Simulation summary

A neutral Cu interstitial in In5AlAs4Sb2 (space group P1) (24-atom cell, from the pure elements) was studied in optB88-vdW (remark: doubtful: it includes the strain energy of another functional's geometry), where its defect formation energy equals 1.77 eV.

Within DFT-PBEsol, a neutral In-on-Ga antisite (site 1 of 3) in ScIn2Ga3N6 (space group Cm) (36-atom cell, from the pure elements) is found to have a defect formation energy of 1.20 eV.

Within DFT-PBEsol, a neutral sulfur interstitial (S_i) in CaLa5S8 (space group #82) (28 atoms per supercell, pure elements as reference) is found to have a defect formation energy of 0.88 eV.

Within rVV10, a neutral vacant magnesium site (Va_Mg) (site 4 of 7) in Mg14NiSn (space group #38) (32 atoms per supercell, pure elements as reference) (remark: doubtful: it includes the strain energy of another functional's geometry) is found to have a defect formation energy of 0.76 eV.

A neutral interstitial nitrogen atom (N_i) in LaY4Se5 (space group #166) (30 atoms per supercell, pure elements as reference) was studied in DFT-HSE06 (remark: doubtful: it includes the strain energy of another functional's geometry), where its defect formation energy equals -1.19 eV.

Within DFT-PBEsol, a neutral vacant tellurium site (Va_Te) (next to 4 Cd) in ordered Mg0.4Cd0.4Zn0.2Te (space group #119) (50 atoms per supercell, pure elements as reference) is found to have a defect formation energy of 2.41 eV.

Within DFT-HSE06, a neutral vacant molybdenum site (Va_Mo) (site 3 of 4) in MoO3 (molybdenum trioxide) (space group #1) (Mo-rich environment, 32 atoms per supercell) (remark: doubtful: it includes the strain energy of another functional's geometry) is found to have a defect formation energy of 11.83 eV.

Within DFT-PBEsol, a neutral interstitial hydrogen atom (H_i) in Ti2Fe3Sb2 (space group #160) (28 atoms per supercell, pure elements as reference) (remark: doubtful) is found to have a defect formation energy of 0.62 eV.

Within rMS-RPBEl, a neutral platinum-on-scandium antisite (Pt_Sc) (site 2 of 2) in Sc3HfPt12 (space group #123) (32 atoms per supercell, pure elements as reference) (remark: doubtful: it includes the strain energy of another functional's geometry) is found to have a defect formation energy of 4.94 eV.

Within PET-OMat-S (machine-learned potential), a neutral vacant nitrogen site (Va_N) in beta-Mn-type Mo3Co2N (24 atoms per supercell, pure elements as reference) is found to have a defect formation energy of 1.74 eV.

Within DFT-r2SCAN, a neutral vacant boron site (Va_B) in MgRh2PtB (space group #123) (30 atoms per supercell, pure elements as reference) is found to have a defect formation energy of 1.14 eV.

A neutral vacant nickel site (Va_Ni) (site 3 of 3) in La2Ni4GaSi3 (space group #115) (30 atoms per supercell, pure elements as reference) was studied in DFT-r2SCAN, where its defect formation energy equals 1.32 eV.

Within r2SCAN+SOC, a neutral vacant platinum site (Va_Pt) (site 3 of 4) in Ca2Pt7CuP3 (space group #119) (26 atoms per supercell, pure elements as reference) (remark: doubtful: it includes the strain energy of another functional's geometry) is found to have a defect formation energy of 1.26 eV.

A neutral Zr vacancy in ZrTi5C6 (space group P4/mmm) (48-atom cell, from the pure elements) was studied in DFT-HSE06 (remark: doubtful: it includes the strain energy of another functional's geometry), where its defect formation energy equals 9.91 eV.

A neutral Au interstitial in Y4AuAg3 (space group P4/mmm) (32-atom cell, from the pure elements) was studied in PET-OMat-S (machine-learned potential), where its defect formation energy equals 0.83 eV.

Within OFR2, a neutral palladium-on-magnesium antisite (Pd_Mg) in Mg3Y3PdGa2 (space group #157) (27 atoms per supercell, pure elements as reference) (remark: doubtful: it includes the strain energy of another functional's geometry) is found to have a defect formation energy of -0.15 eV.